orthorhombic sodium cadmium oxide Na₂CdO₂ [Pna2₁]
functional: an optimally tuned hybrid with spin-orbit coupling
calculated bandgap: 2.54 eV

orthorhombic intermetallic CaLa₂Os [Pnma]
functional: DFT (r2SCAN)
calculated bandgap: 0.00 eV

orthorhombic cesium palladium gold sulfide CsPd₂AuS₄ [Cmmm]
functional: hybrid DFT (HSE06)
calculated bandgap: 1.73 eV

monoclinic tellurium(II) bromide (TeBr₂) [P2₁/c]
functional: r2SCAN+rVV10
calculated bandgap: 0.95 eV

KLaTcO4 [Cmcm]
functional: DFT (r2SCAN)
calculated bandgap: 1.50 eV

monoclinic CsGeBr₂Cl [Cm]
functional: hybrid DFT (HSE06)
calculated bandgap: 1.77 eV

LiLuF4 [I41/a]
functional: hybrid DFT (HSE06)
calculated bandgap: 10.07 eV
experiment: band gap = 10.4 eV (scheelite, single crystal)

monoclinic beryllium zirconium nitride BeZrN₂ [P2₁/c]
functional: DFT (r2SCAN)
calculated bandgap: 2.30 eV